{"formula": "chlorine at the [1-10] tilt Σ11 (332) symmetric coincidence-site-lattice grain boundary in FCC Cu", "case": "one Cu atom replaced by solute per 1.20 nm² of GB, 3.1 Å from the boundary plane", "xc": "r²SCAN", "remark": "this method missed its lab check", "segregation energy from substitutional solution in bulk copper (negative when the solute is bound) [eV]": -0.48}